NaCuO2 (sodium cuprate(III)) in C2/m, No. 12 (temperature: 300) was studied in r2SCAN+U, where its phonon thermal conductivity in the c direction at 300 K from the BTE with r2SCAN+U force constants equals 7.53 W m⁻¹ K⁻¹. Within r2SCAN+U, PbCu2O2 in C2/c (temperature: 300) is found to have a phonon thermal conductivity in the c direction at 300 K from the BTE with r2SCAN+U force constants of 2.64 W m⁻¹ K⁻¹.